Calculated properties

Calculations on the reaction NiCp(NO)* → Ni(cyclo[CCHCHCHCH])(NO)* + H* on Al/Ni-terminated NiAl(110) precovered with 4.3 C2H5 per nm² (surface cell area 0.94 nm²) with RPBE//rev-vdW-DF2 (remark: the barrier may be too high, as the path starts above the reactants' lowest state; the layer rearranges into a higher form than its reference, and a lower one may exist) yield a transition-state energy relative to the gas-phase reactant of 3.13 eV and a coverage-induced shift of the transition-state energy from its clean-surface value, both relative to the gas phase of 1.83 eV. Calculations on the surface reaction H2O_ads → OH_ads + H_ads on Mo(321) with 7.2 × 10¹⁴ cm⁻² of preadsorbed Br (surface cell area 1.11 nm²) with r²SCAN+rVV10//rev-vdW-DF2 (remark: the same calculation in rev-vdW-DF2 missed its lab check on clean surfaces' barriers; any barrier to entering the layer is left out) yield a transition-state energy relative to the gas-phase reactant of -0.26 eV. With optB88-vdW//rev-vdW-DF2, we obtain for the reaction Rh(acac)(cod)* → Rh(CH3C(O)CHC(CH2)O)(cod)* + H* on Rh(111) precovered with 11.4 Al per nm² (1.57 nm² cell, acac: acetylacetonate, cod: 1,5-cyclooctadiene) (remark: the same calculation in rev-vdW-DF2 missed its lab check on clean surfaces' barriers; the layer has a lower arrangement that the search missed; the surface itself rearranges; the search may have missed a lower arrangement of the layer) a transition-state energy relative to the gas-phase reactant of -2.77 eV. With RPBE//rev-vdW-DF2, we obtain for SiH3Cl* → SiH2Cl* + H* on Br-precovered, Si-terminated tetragonal WSi2(112) (6.4 Br/nm²) (surface cell area 1.24 nm²) (remark: the layer has a lower arrangement that the search missed; the surface itself rearranges; the layer rearranges into a higher form than its reference, and a lower one may exist) a transition-state energy relative to the gas-phase reactant of 2.16 eV. Calculations on Ir(CH2CHCH2)(CO)3* → Ir(CH2CHCH2)(CO)2* + CO* on Ir(211) with 7.7 CO/nm² preadsorbed (surface cell area 1.82 nm²) with RPBE//rev-vdW-DF2 yield a transition-state energy relative to the gas-phase reactant of 1.13 eV. With rev-vdW-DF2, we obtain for the reaction CH3CH2I* → CH2CH2I* + H* on Ru(0001) precovered with 9.8 O per nm² (1.02 nm² cell) (remark: this method missed its lab check on clean surfaces' barriers; the barrier may be too high, as the path starts above the reactants' lowest state; any barrier to entering the layer is left out) a transition-state energy relative to the gas-phase reactant of 0.00 eV. With RPBE//rev-vdW-DF2, we obtain for the reaction SiI3OCH3* → SiI2OCH3* + I* on Si-terminated NbSi2(10-12) (remark: further bonds break past the saddle) a transition-state energy relative to the gas-phase reactant of 0.55 eV. With r²SCAN+rVV10//rev-vdW-DF2, we obtain for the SiCl3–H bond-breaking step SiHCl3* → SiCl3* + H* on Si-terminated t-MoSi2(112) with 1.8 C6H6 nm⁻² preadsorbed (surface cell area 1.65 nm²) (remark: the same calculation in rev-vdW-DF2 missed its lab check on clean surfaces' barriers; any barrier to entering the layer is left out; only an estimate, as no saddle converged) a transition-state energy relative to the gas-phase reactant of -0.02 eV.